Within hybrid DFT (HSE06), carbon substituting for nitrogen (C_N) in orthorhombic SrSi6N8 (Imm2, No. 44) (Wyckoff position 4d (0, 0.32, 0.14)) is found to have a (+/0) defect level above the top of the valence band of 0.19 eV, a (+/0) defect level below the bottom of the conduction band of 4.26 eV, a (0/-) defect level above the top of the valence band of 1.48 eV and a (0/-) defect level below the bottom of the conduction band of 2.97 eV.